DFT results

Crystal  Symmetry  Theory  Result
BaSrSiO4  P212121  r²SCAN shifted to the HSE06 gap  n∞ 1.77; electronic contribution to the dielectric constant 3.14; refractive index at 589 nm 1.79; double refraction at long wavelengths 0.023; birefringence at 589 nm 0.024; Abbe number 56
Ca6Sb3P  P21/c  r²SCAN+rVV10 shifted to the HSE06 gap  n∞ 2.85; electronic contribution to the dielectric constant 8.12; refractive index at 589 nm 3.94; double refraction at long wavelengths 0.064; birefringence at 589 nm 0.365; threshold energy for direct absorption of 1 per micrometer 1.88 eV